DFT results

At the PBE0+SOC level, rhombohedral B<sub>2</sub>CaHfO<sub>6</sub> (R-3c) shows a computed band gap of 7.77 eV.